Compound & Symmetry & Functional & Unscreened plasma energy of free electrons [eV] & Least unscreened plasma energy over polarisations [eV] & Lowest plasmon [eV] & Plasmonic quality −ε1/ε2 at 633 nm & Sunlight absorbed by an opaque piece [%] & Daylight through a 10 nm film [%] \\
\hline
Sn$_{3}$Y & I4/mmm & r2SCAN meta-GGA & 6.42 & 5.41 & 13.97 & 0.74 & 24 & 17 \\